formula & symmetry & system & functional & remark & result \\
\hline
PdAgZnIn & F-43m & - & vdW-DF2 & - & electronic DOS in a window of about ±0.4 eV centered on the Fermi energy 0.301 states/eV per atom \\
MnSn4 & Fmmm & O_i^0, 30-atom host supercell & r²SCAN & - & electronic DOS in a window of about ±0.4 eV centered on the Fermi energy 0.482 states/eV per atom; total spin moment per cell 0.038 μ_B; maximum site-projected spin moment 3.616 μ_B \\
gamma-TiAl & P4/mmm & Mo_Al, sublattice concentration 1/16 & HSEsol & - & electronic DOS in a window of about ±0.4 eV centered on the Fermi energy 0.588 states/eV per atom \\
Ti2Rh4Ni2B & I4/mmm & - & vdW-DF-C09 & - & electronic DOS in a window of about ±0.4 eV centered on the Fermi energy 0.559 states/eV per atom \\
Ba6Ga5O & R-3c & V_Ba^0, 24-atom host supercell & GGA-PBEsol & doubtful: the average over energy may be far from the value at the Fermi level itself, and can even change the other way & electronic DOS in a window of about ±0.4 eV centered on the Fermi energy 0.464 states/eV per atom \\
DyPdBi & F-43m & Ag_Pd, sublattice concentration 1/8 & HSE & doubtful: the cells may be in different spin or electronic states, so their differences needn't come from the stated change & electronic DOS in a window of about ±0.4 eV centered on the Fermi energy 0.493 states/eV per atom; spin polarization near the Fermi level -85.10 %; total spin moment per cell 38.46 μ_B; maximum site-projected spin moment 5.041 μ_B \\
Ba2Ir2BGe2 & C2/m & - & r2SCAN+SOC & - & electronic DOS in a window of about ±0.4 eV centered on the Fermi energy 0.345 states/eV per atom \\
TiCoAs & Pnma & Zr_Ti, sublattice concentration 1/8 & GGA-PBEsol & - & electronic DOS in a window of about ±0.4 eV centered on the Fermi energy 0.563 states/eV per atom \\
TaNb2C3 & C2/m & - & r2SCAN+rVV10 & - & electronic DOS in a window of about ±0.4 eV centered on the Fermi energy 0.324 states/eV per atom \\
Au6Ag2Zn3 & C2/m & - & r²SCAN & - & electronic DOS in a window of about ±0.4 eV centered on the Fermi energy 0.248 states/eV per atom \\
Pt4CuSe8 & R-3m & P_Se (3-fold site), sublattice concentration 1/16 & r²SCAN & - & electronic DOS in a window of about ±0.4 eV centered on the Fermi energy 0.250 states/eV per atom \\
Ti5MoSe8 & P-1 & short dopant–dopant distance & GGA-PBEsol & - & electronic DOS in a window of about ±0.4 eV centered on the Fermi energy 0.558 states/eV per atom; energy of the pair relative to the two isolated defects -0.071 eV \\
Sc2Pt4SiGe & Amm2 & - & GGA-PBEsol & - & electronic DOS in a window of about ±0.4 eV centered on the Fermi energy 0.303 states/eV per atom; G_H 72.19 GPa; modulus of elasticity (Hill average) 191.7 GPa; highest Γ-point phonon frequency of the simulation cell 378.7 cm⁻¹; energy relative to the composition-weighted average of ScPt2Si and ScPt2Ge in their Cmcm forms 2.876 meV per atom; ν_VRH 0.328 \\
CuInCrS4 & Imma & Ag substituting for Cu, 1 in 4 & GGA-PBEsol & - & electronic DOS in a window of about ±0.4 eV centered on the Fermi energy 0.555 states/eV per atom; spin polarization near the Fermi level 52.24 %; total spin moment per cell 8.408 μ_B; maximum site-projected spin moment 2.426 μ_B \\
FeCoAl & P3m1 & V_Fe^0 (8-fold site), 36-atom host supercell & r²SCAN & - & electronic DOS in a window of about ±0.4 eV centered on the Fermi energy 0.523 states/eV per atom; spin polarization near the Fermi level -32.13 %; maximum site-projected spin moment 2.964 μ_B \\
VNi5In & P4/mmm & - & HISS & - & electronic DOS in a window of about ±0.4 eV centered on the Fermi energy 0.402 states/eV per atom \\
Ca2Y3S6 & C2/m & neutral Ca vacancy, 33-atom cell & SG4 & - & electronic DOS in a window of about ±0.4 eV centered on the Fermi energy 0.162 states/eV per atom \\
Ag4Cu3 & I4mm & neutral O interstitial, 35-atom cell & GGA-PBEsol & - & electronic DOS in a window of about ±0.4 eV centered on the Fermi energy 0.261 states/eV per atom \\
Hf2C & Fd-3m & - & r²SCAN & - & electronic DOS in a window of about ±0.4 eV centered on the Fermi energy 0.369 states/eV per atom \\
Pd5Ag7 & C2/m & - & WC & - & electronic DOS in a window of about ±0.4 eV centered on the Fermi energy 0.460 states/eV per atom \\
Na2MoCl4F2 & C2/m & - & TM & - & electronic DOS in a window of about ±0.4 eV centered on the Fermi energy 0.258 states/eV per atom; spin polarization near the Fermi level 99.45 %; maximum site-projected spin moment 1.645 μ_B \\
Hf2TlC MAX phase & - & S_C, x_S = 12.5% & GGA-PBEsol & - & electronic DOS in a window of about ±0.4 eV centered on the Fermi energy 0.307 states/eV per atom \\
YMn4Al8 & I4/mmm & neutral Mn vacancy, 26-atom cell & TM & - & electronic DOS in a window of about ±0.4 eV centered on the Fermi energy 0.694 states/eV per atom \\
Y2Pt4NiAl3 & P-4m2 & V_Pt^0 (site 3 of 3), 30-atom host supercell & GGA-PBEsol & - & electronic DOS in a window of about ±0.4 eV centered on the Fermi energy 0.540 states/eV per atom \\